| compound | space group | system | functional | remark | result |
|---|---|---|---|---|---|
| PdSnSe2 | - | thin (11-20)-oriented layer, about 8 Å thick (on the ordered crystal's own axes) | mBEEF | - | density of electronic states g(E) within roughly 0.2 eV on either side of the Fermi level 0.612 states/eV per atom |
| Ca2PtPd | Fm-3m | (110) surface, 7.3 Å film | PBEsol | doubtful | density of electronic states g(E) within roughly 0.2 eV on either side of the Fermi level 0.313 states/eV per atom |
| Ti2GaN | R3m | (11-20) surface, 4.4 Å film | HISS | - | density of electronic states g(E) within roughly 0.2 eV on either side of the Fermi level 0.232 states/eV per atom |
| NbNi4P2 | P42/mnm | (001) surface, 5.3 Å film | HSE06 | - | density of electronic states g(E) within roughly 0.2 eV on either side of the Fermi level 0.481 states/eV per atom |
| TaNbVW | - | thin (110)-oriented layer, about 11 Å thick | SCAN+rVV10 | - | density of electronic states g(E) within roughly 0.2 eV on either side of the Fermi level 1.169 states/eV per atom |
| MgY2Se3 | I4/mmm | (100) surface, 7.9 Å film | mBEEF | - | density of electronic states g(E) within roughly 0.2 eV on either side of the Fermi level 0.432 states/eV per atom |
| Fe6Co2N | I4/mmm | (101) surface, 12.3 Å film | PBEsol | - | density of electronic states g(E) within roughly 0.2 eV on either side of the Fermi level 0.977 states/eV per atom; spin polarization around the Fermi energy -42.57 %; maximum spin magnetic moment on a single atom 2.363 μB |
| Ir5CoAl4 | P4/mmm | (110) surface, 4.2 Å film | PBEsol | - | density of electronic states g(E) within roughly 0.2 eV on either side of the Fermi level 0.927 states/eV per atom; spin polarization around the Fermi energy -21.52 %; maximum spin magnetic moment on a single atom 1.751 μB |
| Ni2HfGe2 | P4/nmm | - | PBEsol | - | density of electronic states g(E) within roughly 0.2 eV on either side of the Fermi level 0.461 states/eV per atom; G_VRH 54.52 GPa; VRH-averaged elastic modulus E 147.0 GPa; elastic modulus C11 224.9 GPa; elastic modulus C12 131.6 GPa; elastic modulus C13 129.0 GPa |
| CuIn | I4/m | (100) surface, 4.7 Å film | PBEsol | - | density of electronic states g(E) within roughly 0.2 eV on either side of the Fermi level 0.533 states/eV per atom |
| Hf4GaSnN2 | P-6m2 | (11-20) surface, 8.0 Å film | HSE12s | - | density of electronic states g(E) within roughly 0.2 eV on either side of the Fermi level 0.309 states/eV per atom |
| Hf2NbCN2 | I4mm | - | vdW-DF3-opt1 | - | density of electronic states g(E) within roughly 0.2 eV on either side of the Fermi level 0.301 states/eV per atom |
| LaPd2Ga | R-3m | (11-20) surface, 13.1 Å film | r2SCAN | - | density of electronic states g(E) within roughly 0.2 eV on either side of the Fermi level 0.574 states/eV per atom |
| YAgSn | P63mc | - | PBEsol | - | density of electronic states g(E) within roughly 0.2 eV on either side of the Fermi level 0.180 states/eV per atom |
| Cr3C2 | Cmcm | (110) surface, 10.7 Å film | r2SCAN | - | density of electronic states g(E) within roughly 0.2 eV on either side of the Fermi level 0.783 states/eV per atom |
| Ti2MoAu | Fm-3m | (110) surface, 6.7 Å film | HISS | - | density of electronic states g(E) within roughly 0.2 eV on either side of the Fermi level 0.636 states/eV per atom |